DFT results

crystal, system, method, remark, "ε(0/-1) − E_VBM, 4H-SiC [eV]"
"a C dangling bond (backed by three C, a C on a Si site of the top layer) with added S near the interface of SiO2 on the polar faces of 4H-SiC (model 4)", "1.1 Å into the 4H-SiC from interface 1, the Si face, (0001), of 4H-SiC against SiO2", TASK, one site in one model; a lower structure may be missing; its depth differs with its charge; the same calculation in HSE06 missed its lab check, 1.69